bare Ru(0001) surface, surface Ru atom (bonded to 9 Ru, and to C of the adsorbate; level with the adsorbate-free surface's top heavy atom) beside intact adsorbed CF3COOH, adsorbed at a surface density of 0.99 × 10¹⁴ per cm²
functional: PBEsol ΔSCF on r2SCAN+rVV10 geometries
remark: its lab check passed, but had no case like this
Ru 3d5/2 XPS peak position on a Fermi-referenced binding-energy scale calibrated with one measured line: 279.67 eV
Ru 3d5/2 core-level shift with respect to the substrate line: -0.33 eV

bare RuAl(110), surface Ru atom (bonded to 6 Al and 4 Ru, and to C of the adsorbate; 0.1 Å above the adsorbate-free surface's top heavy atom; one of 2 alike) beside reacted Mo(CO)6 (split into C5MoO5 (on Al and Ru) and CO (on Al and Ru)), coverage 1.00 per nm²
functional: PBEsol ΔSCF on r2SCAN+rVV10 geometries
remark: its lab check passed, but had no case like this; its calibration, in a metal, may not carry over; other products may be lower
Ru 3d5/2 XPS peak position on a Fermi-referenced binding-energy scale calibrated with one measured line: 278.72 eV